DFT results

Ag1 Fe1 Mn1 O4 [P2/c, no. 13] / r²SCANh / calculated least direct gap 2.28 eV / density 5.14 g/cm³ / energy above competing phases 47 meV/atom